Computed values

When the (101) face of TlSe-type thallium indium selenide (5.2 Å film) is calculated with DFT (PBEsol), the electron affinity is 3.29 eV.
We ran DFT (PBE) on the (010) face of hafnium zirconate (Pc) (10.5 Å film) (remark: doubtful: the cells may differ in a second way, such as a distortion that only some of them made, so their differences needn't come from the stated change) and found that its electron affinity is 3.35 eV.